Compound & System & Functional & Remark & Result \\
\hline
vapor-phase reaction between Cu(dmap)2 and a free H atom that yields Cu(CH₃N(CH₂)CH₂CH(CH₃)O)(dmap) and H₂ & dmap: 1-dimethylamino-2-propoxide & PBE0-D3(BJ)//ωB97X-D3(BJ) & the same calculation in ωB97M-V missed its lab check on transition metals' reaction enthalpies & reaction enthalpy at 298 K -107.5 kJ/mol \\
the gas-phase reaction Sb(SiMe3)3 + H2O → Sb(SiMe3)2(OH) + SiHMe3 & - & ωB97M-V//PBE0-D3(BJ) & not checked against measurements & reaction enthalpy at 298 K 60.1 kJ/mol; Gibbs energy of reaction at 298 K and 1 bar 45 kJ/mol; Gibbs energy of reaction at 500 K and 1 bar 35 kJ/mol; Gibbs energy of reaction at 700 K and 1 bar 24 kJ/mol \\
gas-phase reaction POF3 → PF2O + F & - & optB88-vdW//PBE0-D3(BJ) & not checked against measurements & reaction enthalpy at 298 K 572.0 kJ/mol \\
gas-phase reaction HfCp2Cl2 + NH3 → HfCp2Cl(NH2) + HCl & - & PBE0-D3(BJ) & not checked against measurements & reaction enthalpy at 298 K 95.1 kJ/mol; reaction entropy at 298 K and 1 bar 0 J/(mol K) \\
the gas-phase abstraction Zn(C2H5)2 + CH3 → Zn(CH3CH)(C2H5) + CH4 & - & CCSD(T)//ωB97X-D3(BJ) & - & reaction enthalpy at 298 K -37.3 kJ/mol \\
gas-phase reaction Al(dmap)Cl2 → Al(CH3NCH2CH(CH3)O)Cl2 + CH3 & dmap: 1-dimethylamino-2-propoxide & CCSD(T)//PBE0-D3(BJ) & not checked against measurements & reaction enthalpy at 298 K 336.8 kJ/mol \\
exchange reaction AlCl₃(g) + Al(C₂H₅)₃(g) → Al(C₂H₅)Cl₂(g) + Al(C₂H₅)₂Cl(g) & - & ωB97M-V//ωB97X-D3(BJ) & not checked against measurements & reaction enthalpy at 298 K -39.1 kJ/mol; Gibbs energy of reaction at 100 °C and 1 bar -45.2 kJ/mol; Gibbs energy of reaction at 200 °C and 1 bar -46.8 kJ/mol; Gibbs energy of reaction at 300 °C and 1 bar -48.4 kJ/mol; Gibbs energy of reaction at 400 °C and 1 bar -50.1 kJ/mol \\
the gas-phase reaction SiH2I2 → SiHI + HI & - & ωB97M-V//PBE0-D3(BJ) & - & reaction enthalpy at 298 K 246.5 kJ/mol; Gibbs energy of reaction at 298 K and 1 bar 201 kJ/mol; Gibbs energy of reaction at 500 K and 1 bar 170 kJ/mol; Gibbs energy of reaction at 700 K and 1 bar 139 kJ/mol \\
the gas-phase ligand exchange MoOF4 + BH3 → MoH(O)F3 + BH2F & - & ωB97M-V//ωB97X-D3(BJ) & not checked against measurements & reaction enthalpy at 298 K -41.8 kJ/mol; Gibbs energy of reaction at 100 °C and 1 bar -52.9 kJ/mol; Gibbs energy of reaction at 200 °C and 1 bar -55.8 kJ/mol; Gibbs energy of reaction at 300 °C and 1 bar -58.6 kJ/mol; Gibbs energy of reaction at 400 °C and 1 bar -61.3 kJ/mol \\
gas-phase reaction HN(CH3)2 → CH3NH + CH3 & - & RPBE//PBE0-D3(BJ) & - & reaction enthalpy at 298 K 299.2 kJ/mol \\
gas-phase reaction Al(CH3CH(CH2)CH3)2(CH2CHCH2) → Al(CH3CH(CH2)CH3)2 + CH2CHCH2 & - & CCSD(T)//PBE0-D3(BJ) & not checked against measurements; the program warned about an electronic state & reaction enthalpy at 298 K 285.4 kJ/mol \\
gas-phase reaction CH3OH → CH3 + OH & - & optB88-vdW//PBE0-D3(BJ) & - & reaction enthalpy at 298 K 384.0 kJ/mol \\
gas-phase oxidative addition of SiH₂Cl₂ to Ni(CO)₃ to form NiH(SiHCl₂)(CO)₃ & - & PW6B95-D3(BJ)//ωB97X-D3(BJ) & the same calculation in ωB97M-V missed its lab check on transition metals' reaction enthalpies; the bond is only partly broken in the product & reaction enthalpy at 298 K -17.0 kJ/mol \\
gas-phase reaction SiCl(CH3)3 + Si(OH)3(Si(OH)3) → Si(CH3)3(Si(OH)3) + SiCl(OH)3 & second reactant: a molecular model of an oxygen vacancy, which is an Si-Si bond; surface modeled: silica & CCSD(T)//ωB97X-D3(BJ) & not checked against measurements & reaction enthalpy at 298 K 7.5 kJ/mol \\
the gas-phase reaction Hf(CH3)2Cp2 + SiH(OSiH3)3 → Hf(Si(OSiH3)3)(CH3)Cp2 + CH4 & second reactant: a molecular model of a hydride; surface modeled: silica & PW6B95-D3(BJ)//ωB97X-D3(BJ) & not checked against measurements & reaction enthalpy at 298 K -44.1 kJ/mol \\
gas-phase reaction SbEt3 → SbHEt2 + C2H4 & - & ωB97M-V//PBE0-D3(BJ) & not checked against measurements & reaction enthalpy at 298 K 107.9 kJ/mol; Gibbs energy of reaction at 298 K and 1 bar 59 kJ/mol; Gibbs energy of reaction at 500 K and 1 bar 25 kJ/mol; Gibbs energy of reaction at 700 K and 1 bar -9 kJ/mol \\